A Zn atom (bonded to 4 O; 3.89 Å from the defect) at an O vacancy holding one H (charge -1; as H on metal; the missing O was bonded to 4 Zn; nearest metals Zn at 1.7 Å, Zn at 1.8 Å, Zn at 2.3 Å, Zn at 3.2 Å and Zn at 3.4 Å) in amorphous In-Zn-O with In:Zn = 1:2 was studied in LAK on r2SCAN geometries (remark: such values missed their lab check; a learned potential made the glass; it may ionize in a larger cell; metals trap two of the electrons, and in HSE06 such forms are almost never as stable as charge +1; includes a lasting rearrangement of the glass), where its nuclear quadrupole coupling constant C_Q of ⁶⁷Zn equals 10.7 MHz.

A Zn atom (bonded to 4 O; 3.42 Å from the defect) at an O vacancy with one H 2.3 Å away (charge -1; as H on metal; the missing O was bonded to 2 Ga and 1 Zn; the metals nearest to the vacant site are Ga at 1.6 Å, Ga at 1.8 Å, Zn at 2.5 Å, Zn at 2.9 Å and Zn at 3.3 Å) in amorphous Ga-Zn-O with Ga:Zn = 1:5 was studied in r2SCAN (remark: such values missed their lab check; a learned potential made the glass; metals trap two of the electrons, and in HSE06 such forms are almost never as stable as charge +1), where its nuclear quadrupole coupling constant C_Q of ⁶⁷Zn equals 26.0 MHz and its EFG tensor asymmetry equals 0.87.

A Zn atom (neighbours O at 1.87, 1.96, 2.04, 2.07 and 2.45 Å; nearest metal Zn at 2.74 Å; 3.59 Å from the defect) at interstitial H (charge +1; as a hydroxyl; nearest metals Zn at 2.2 Å, Zn at 2.3 Å, Zn at 2.4 Å, Zn at 2.5 Å and Zn at 2.6 Å) in amorphous In-Zn oxide (In:Zn = 1:5) was studied in r2SCAN (remark: such values missed their lab check; a learned potential made the glass), where its nuclear quadrupole coupling constant C_Q of ⁶⁷Zn equals -27.7 MHz and its EFG tensor asymmetry equals 0.12.

Within LAK on r2SCAN geometries, a Zn atom (bonded to 5 O; 3.71 Å from the defect) at interstitial H (charge -1; as H on metal; nearest metals In at 1.8 Å, Zn at 1.9 Å, Zn at 2.5 Å, Zn at 3.0 Å and Zn at 3.0 Å) in amorphous In-Ga-Zn-O (In:Ga:Zn = 1:3:6) (remark: such values missed their lab check; a learned potential made the glass; usually not the lowest form at this charge) is found to have a nuclear quadrupole coupling constant C_Q of ⁶⁷Zn of 9.9 MHz.